At the PBEsol level, the SnSi6C (010) surface (Cm, no. 8) (slab thickness = 3.6 Å) shows an EA of 4.3 eV. At the HSE06 level, the VAgK2Se4 (100) surface (Fddd, no. 70) (slab thickness = 5.9 Å) shows an EA of 3.2 eV. At the LDA+U level, a sheet of orthorhombic CuGeO3 (Pmma) (1 layer) (remark: not the ground state) shows an EA of 6.2 eV. According to SG4, the Ca2SiO4 (001) surface (C2/c, no. 15) (slab thickness = 8.9 Å) has an EA of 2.3 eV.